DFT results

We ran rev-vdW-DF2 on Ta(cyclo[CCHCHCHCH])(CO)4 adsorbed on Al-terminated Al3Ta(110) and found that its shortest Ta-Al distance (adsorbate Ta, surface Al) is 2.71 Å, its shortest bond from adsorbate Ta to surface Ta is 3.29 Å, its shortest C-Al distance (adsorbate C, surface Al) is 2.06 Å, its shortest O-Al distance (adsorbate O, surface Al) is 1.81 Å, its shortest C-Ta distance (adsorbate C, surface Ta) is 2.12 Å and its max. Ta-C bond length (adsorbate) is 2.40 Å.